r2SCAN gives Na₄CaWN₄ (Cm, no. 8) a ΔEf of -0.64 eV per atom.

r2SCAN predicts that Hf₃Zr₃Os₄Cd₃ (I4mm, no. 107) has a calculated density of 12.90 g/cm^3, an energy above the convex hull of competing phases of 53 meV atom⁻¹, an atomization energy per atom of 5.98 eV per atom and a density of states at the Fermi energy of 0.51 per eV per atom.

r²SCAN+rVV10 gives CdInAsS (R3m, no. 160) a shear modulus G of 23 GPa and a Young's modulus E of 61 GPa.

r2SCAN predicts that PdGeS (Pca21) has a calculated density of 6.77 g/cm^3, an energy above the convex hull of competing phases of -29 meV atom⁻¹ and an atomization energy per atom of 4.14 eV per atom.

r2SCAN predicts that Ti₂TaO₅N (103) (I4₁md, no. 109) has a surface energy of 0.84 J/m2.

r²SCANh predicts that Cu₆Cd₅ZnAl₆S₁₈ (Cm, no. 8) (non-spin-polarized) has a mean atomic volume of 20.2 A^3/atom.

HSE06 predicts that K₂HgGeS₄ (I-42m, no. 121) has a calculated smallest valence-to-conduction band separation at the same k-point of 3.26 eV and a calculated band gap including spin-orbit coupling of 3.20 eV.

BEEF-vdW, on RPBE's structures predicts that the (010) surface of LaNi4Ga (Cmmm) (slab: large) has a BEEF-vdW hydrogen adsorption energy E_ads of -0.45 eV, a BEEF-vdW nitrogen adsorption energy E_ads of -0.44 eV and a BEEF-vdW adsorption energy difference (H minus N) of -0.01 eV.

r2SCAN gives La23TcO25(O2)11F (Pm) a mean atomic volume of 15.4 A^3/atom.

r2SCAN predicts that Mn₂Pb (I4/mmm, no. 139) has a calculated Eg of 0.00 eV.

r²SCAN+rVV10 predicts that Mo₂Se₃S₄ (001) (C2, no. 5) has a surface energy of 0.14 J/m2.

HSE06 predicts that K₂SbAsF₁₀ (P-1, no. 2) has a calculated smallest valence-to-conduction band separation at the same k-point of 5.05 eV and a calculated band gap including spin-orbit coupling of 5.05 eV.

r²SCANh gives AgMg₂₃W₇TcO₄₈ (P1, no. 1) a calculated Eg of 1.52 eV.

r2SCAN gives Zr₂NiN (Cmcm, no. 63) a ΔEf of -1.11 eV per atom.

r²SCAN+rVV10 predicts that V₃O₇ (C2/c, no. 15) has a B0 of 149 GPa.

r2SCAN gives Ba₈ScHf₃Ta₄O₂₄ (P3m1, no. 156) (remark: the magnetic order is undecided) a magnetic moment per atom of 0.03 Bohr magnetons per atom.